Calculated properties

compound; symmetry; case; theory; result; experimental value
zinc-blende ZnS; F-43m; -; Stillinger-Weber (force field); "Hill-averaged shear modulus G_H 21.84 GPa; E_Hill 60.00 GPa; elastic tensor component C11 104.6 GPa; elastic tensor component C12 66.19 GPa; elastic tensor component C44 23.82 GPa; Poisson's ratio (Hill) 0.373"; shear modulus 31.2 GPa (β), Young's modulus 75 GPa (zincblende), C11 98.1 GPa (zinc blende), C12 62.7 GPa (zinc blende), C44 44.83 GPa (cubic, single crystal, 300 K, ultrasonic), Poisson's ratio 0.29 (sphalerite, CVD material)
Zr2RuB (zirconium ruthenium boride); P63/mmc; -; PET-MAD-S 1.6 (machine-learned potential); "Hill-averaged shear modulus G_H 61.57 GPa; E_Hill 161.0 GPa; elastic tensor component C11 197.0 GPa; elastic tensor component C12 93.51 GPa; elastic tensor component C13 105.1 GPa; elastic tensor component C33 266.8 GPa"; -
Li2CaGeO4; I-42m; under biaxial strain of +4.5% in the (001) plane; GGA-PBEsol; "Hill-averaged shear modulus G_H 46.97 GPa; E_Hill 116.1 GPa; elastic tensor component C11 163.4 GPa; elastic tensor component C12 2.52 GPa; elastic tensor component C13 51.10 GPa"; -
intermetallic InCu2Sn; P-6m2; -; PET-OMat-S (machine-learned potential); "Hill-averaged shear modulus G_H 20.91 GPa; E_Hill 57.21 GPa; elastic tensor component C11 90.53 GPa; elastic tensor component C12 70.66 GPa; elastic tensor component C13 51.80 GPa; elastic tensor component C33 121.1 GPa"; -
antiperovskite CdCNi3; -; -; PET-OMAD-S (machine-learned potential); "Hill-averaged shear modulus G_H 75.40 GPa; E_Hill 200.7 GPa; elastic tensor component C11 344.0 GPa; elastic tensor component C12 124.2 GPa; elastic tensor component C44 58.35 GPa; Poisson's ratio (Hill) 0.331"; -
marcasite FeS2; -; -; GGA-PBEsol; "Hill-averaged shear modulus G_H 138.9 GPa; E_Hill 329.1 GPa; Poisson's ratio (Hill) 0.184; longitudinal wave velocity of the polycrystalline aggregate 8.387 km s⁻¹; v_t (polycrystal) 5.218 km s⁻¹"; FeS2 (pyrite, Pa-3): shear modulus 132.5 GPa, Young's modulus 286.8 GPa (298 K, average value), Poisson's ratio 0.15 (isotropic polycrystalline average), longitudinal speed of sound 7910 m/s, or 7.91 km/s, transverse speed of sound 5.18 km/s (isotropic polycrystalline average)
In2AlN3 (indium aluminum nitride); P-3m1; -; GGA-PBEsol; "Hill-averaged shear modulus G_H 117.8 GPa; E_Hill 295.6 GPa; elastic tensor component C11 366.0 GPa; elastic tensor component C12 134.5 GPa; elastic tensor component C13 96.64 GPa"; -
Mg2HgSeTe2; I-4m2; -; PET-OMAD-S (machine-learned potential); "Hill-averaged shear modulus G_H 10.70 GPa; E_Hill 29.42 GPa; elastic tensor component C11 58.06 GPa; elastic tensor component C12 27.38 GPa; elastic tensor component C13 35.45 GPa; elastic tensor component C33 42.35 GPa"; -